Computed values

| Formula | System | Theory | Remark | Minimum Zn(molecule)–H(inhibitor) distance [Å] | Elevation of the precursor's Zn above the highest non-hydrogen atom of the undisturbed layer [Å] | Q_Bader(adsorbate) [e] |
|---|---|---|---|---|---|---|
| TiN(100) (clean surface) | diethylzinc adsorbed on a full inhibitor layer of butanethiol (bound by BuSH → C4H9S* + ½ H2; 5.6 per nm²), less one molecule per cell,, surface cell area 1.78 nm² | r2SCAN+rVV10 | the reference layer relaxed to a lower form | 2.72 | 1.6 | 0.00 |
| a-Al2O3 (7.2 OH/nm²) | diethylzinc adsorbed on a full inhibitor layer of (dimethylamino)trimethylsilane (bound by SiMe3(NMe2) + H* → SiC3H9* + C2H7N; 2.7 per nm²), surface cell area 1.11 nm² | r2SCAN+rVV10 | one patch of a glass that a learned potential made; the slab has a lower form | 2.69 | -0.3 | 0.01 |